DFT results

1. rhombohedral K2H6SnO6 (R-3): GGA-PBE ΔE_f -1.35 eV/atom
2. Mg3Ru2 (P4132): PET-OMAD-S (machine-learned potential) ΔE_f -0.09 eV/atom
3. orthorhombic SrGaAlTe4 (I222), Cs atom occupying a Sr lattice site, 1 in 4: PET-OMat-S (machine-learned potential) substitution energy 1.73 eV
4. monoclinic Fe5Ni3B4 (Pm): DFT-LDA (remark: doubtful: it includes the strain energy of another functional's geometry) ΔH_mix relative to Ni2B (I4/mcm) and Fe2B (I4/mcm) 52.94 meV atom⁻¹
5. rhombohedral Ir3RuSe8 (R-3): SCAN (remark: doubtful: it includes the strain energy of another functional's geometry) ΔE_f -0.30 eV/atom
6. monoclinic digallium trisulfide, (010)-oriented surface, 13.1 Å film: HSE06@PBE computed band-gap energy 2.73 eV; vs expt.: bulk Ga2S3 (Cc): band gap 3.4 eV
7. B31 rhodium monogermanide, neutral Ge-on-Rh antisite, 32-atom cell, Ge-rich: GGA-PBEsol formation enthalpy 0.65 eV
8. corundum-type In2O3 (R-3c): GGA-PBEsol lattice parameter a 5.518 Å, lattice parameter c 14.55 Å; vs expt.: a = 5.487, c = 14.51 Å (α, corundum)
9. orthorhombic BeBrCl (Ima2): PET-OMAD-S+D3(BJ) (machine-learned potential) ΔH_mix relative to BeCl2 (Ibam) and BeBr2 (Ibam) 2.140 meV atom⁻¹
10. LaPt2Si2 (I4/mmm), neutral La interstitial, 25-atom cell, from the pure elements: r²SCAN (remark: doubtful: it includes the strain energy of another functional's geometry) formation enthalpy 5.36 eV
11. orthorhombic SnGeSe2 (Pmc2_1), free-standing 2D crystal, 1 layer: HSEsol computed band-gap energy 1.55 eV
12. trigonal Ag3In (P-3m1), neutral Ag-site vacancy (next to 12 Ag), 36-atom cell: r²SCAN average outward breathing displacement of the defect's nearest neighbours -0.034 Å, maximum host-atom displacement 0.065 Å